Computed values

Calculations on the reaction O-TaCl4* + H2 → O-TaHCl3* + HCl (co-reactant's ligand exchange; following O-H* + TaCl5 → O-TaCl4* + HCl; the grafted Ta is bonded to one O and one OH of the surface) on α-cristobalite SiO2(101) with 4.9 single silanols per nm² (1.63 nm² cell) with r²SCAN+rVV10 yield a highest occupied level of the slab relative to the vacuum level after the reaction and removal of any gaseous product of -7.64 eV, a lowest unoccupied orbital energy of the slab on the vacuum scale after the step, once any gaseous product has left of -3.89 eV and a Δμz per cell (z outward, surface after the step minus surface before, any gaseous product removed) of 0.22 e Å.
Calculations on the etch step (*Ge)GeF3 + HF(g) → *GeH + GeF4(g) (HF breaking the last Ge-Ge back bond; once the site has reacted with 2 F2) on fluorine-terminated germanium (110) with one Ge-F bond per top-layer atom (in-plane cell area of 1.36 nm²) with r²SCAN+rVV10 (remark: its k-points omit Γ, so the gap may be too wide; may include the relief of strain in an etched pit; other bonds change too) yield a highest occupied energy level of the slab relative to vacuum after the reaction step and removal of any gaseous product of -7.57 eV and a bottom of the slab's unoccupied states relative to vacuum at the end of the step, with any evolved gas removed of -5.53 eV.